Calculated properties

r²SCAN predicts that substitutional Cd on the Ga site at the Ga-core 30° Shockley partial in AsGa (F-43m) (Burgers vector 1/6⟨112⟩, line along ⟨110⟩, glide plane (111), core structure: glide set, with its core atoms paired along the line, one defect per 16.0 Å of line) (remark: this method missed its lab check in Si; includes the potential of a charged line, which depends on the cell) has a segregation energy to the dislocation with E_F at VBM + 0.18 eV, sign chosen so that positive means attraction of 0.89 eV and a segregation energy to the dislocation with E_F at VBM + 0.88 eV, sign chosen so that positive means attraction of 0.22 eV.

r2SCAN+rVV10 predicts that the reaction Te-O + H2O → Te-OH + H-O of one molecule with one Te-O bond in vitreous TeO2 (site selected as typical, Te–O distance 2.02 Å, first shell of 4 O for the attacked Te and 2 Te for the leaving O, Te–O–Te = 119°) (remark: a learned potential made the glass; the attacked bond doesn't fully break) has a ZPE(TS) − ZPE(free gas) − ZPE(empty glass) of -0.02 eV and a ZPE correction to the reaction energy (from the gas-phase molecule and pristine glass) of 0.10 eV.

rev-vdW-DF2//r2SCAN+rVV10 predicts that initially bare Ag(111), after adsorbing 3.5 H per nm² (0.86 nm² cell) (remark: r2SCAN+rVV10 missed its lab check on level shifts) has an electronic work function of 4.80 eV and a work function change relative to the unmodified surface of 0.07 eV.

PBE0-D3(BJ)/SMD//B3LYP-D4 gives the aqueous cleavage of the Ge-Si bond of Ge(OH)F2-SiH3 (a cluster model of SiGe) by HF (3 further explicit waters, etchant at 1 mol/L, associative path) (remark: this method missed its lab check; in ωB97M-V/SMD it lies below a neighboring minimum, so is no barrier from that side) a G(TS1) − G(separated reactants) for Ge–F bond formation with H transfer at 25 °C of 23.7 kJ/mol.

HSE06 on r2SCAN geometries predicts that an O atom (bonded to 1 Ga and 2 Zn at 1.81 to 1.90 Å) in non-crystalline Ga-Zn oxide of metal composition Ga:Zn = 1:1 (quenched structure 3, no defects) (remark: such values missed their lab check; a learned potential made the glass) has a ¹⁷O quadrupolar coupling constant C_Q of 5.47 MHz.

HISS gives the F_N substitutional defect near the SiO2/GaN interface, polar-face model (SiO2/GaN interface 1, gallium-polar (0001) orientation of the GaN, 3.2 Å into the GaN) (remark: one site in one model; a metastable level in HSE06; its depth differs with its charge; the same calculation in HSE06 missed its lab check) a (+2/+1) charge transition level above the VBM of GaN of 3.22 eV and a (+1/0) charge transition level above the VBM of GaN of 2.72 eV.

transition-state theory on RPBE with PBEsol's prefactor predicts that a lone P ad-atom on Ru(10-10) (remark: the same calculation in r2SCAN+rVV10 missed its lab check on barriers; the slab's magnetism may be an artefact) has a hop frequency per pathway in the easiest direction at 25 °C of 130 s⁻¹, a hop frequency per pathway in the easiest direction at 100 °C of 17000 s⁻¹, a hop frequency per pathway in the easiest direction at 250 °C of 4.6e+06 s⁻¹ and a hop frequency per pathway in the easiest direction at 400 °C of 1e+08 s⁻¹.

rev-vdW-DF2 predicts that the reaction Ru(dmbd)(CO)2* → Ru(dmbd)(CO)* + CO* on Al/Ru-terminated RuAl(110) (dmbd: 2,3-dimethylbutadiene) (remark: this method missed its lab check) has an activation barrier relative to the adsorbed reactant of 0.27 eV.

r2SCAN+rVV10 gives the etch step (*Ge)(*Si)GeF2 + HF(g) → (*Ge)GeF3 + *SiH (HF breaking the Ge-Si back bond; once the site has reacted with 1 F2) on (100) surface of Si0.5Ge0.5 in the 2×1 reconstruction with one F at each end of every dimer (reactive Ge, pre-reaction bond lengths F 1.72, F 1.78, Si 2.40, Ge 2.43 Å, 2.40 Å bond broken, 1.22 nm² supercell) (remark: one random arrangement of the alloy) a length of the newly formed Ge–F bond in the product of 1.71 Å and a length of the newly formed Si–H bond in the product of 1.49 Å.

HSE06 on r2SCAN geometries predicts that a Ga atom (bonded to 4 O; 2.67 Å from the defect) at an O vacancy (charge 0; the missing O was bonded to 2 Ga; nearest metals Ga at 1.4 Å, Ga at 1.6 Å, Ga at 2.7 Å, Ga at 3.6 Å and Ga at 3.6 Å) in amorphous-phase Ga2O3 (remark: such values missed their lab check; a learned potential made the glass; the sign means little, as η is near 1) has a ⁷¹Ga QCC (C_Q) of -21.7 MHz.

ωB97X-D3(BJ) gives an intermediate of the gas-phase ligand exchange MoHCp(CO)3 + AlCl3 → MoHCl(CO)3 + AlCpCl2 (spin singlet, original and newly formed bonds coexisting) a scissile Mo–C bond distance of 2.65 Å, a Mayer bond order of the Mo–C bond broken in the reaction of 0.55, a scissile Al–Cl bond distance of 2.19 Å, a Mayer bond order of the Al–Cl bond broken in the reaction of 0.81, a r(Mo–Cl) for the bond made in the reaction of 2.55 Å and a molybdenum-chlorine bond order from Mayer analysis for the bond that the reaction forms of 0.50.

r2SCAN+rVV10 gives Cl adsorbed on clean In0.5Ga0.5As(110), coverage 5.5 nm⁻² (surface area of 1.46 nm² per cell) (remark: a rebuilt layer, which a real surface needn't reach; from a provisional projection; the alloy is an ordered stand-in) a mean ICOHP in the unmodified structure for the back bonds to As that remain intact when surface In binds 2 added Cl and is lifted of -4.79 eV and an avg. intact In-As back-bond ICOHP (after modification, lifted surface In bonded to 2 added Cl) of -4.13 eV.